Calculated properties

Formula; Symmetry; System; Functional; Remark; Substitution energy E_sub [eV]
HgAlInS2Se2; C2; Sb substituting for Hg, 1 in 5; r²SCAN; doubtful: it includes the strain energy of another functional's geometry; 1.92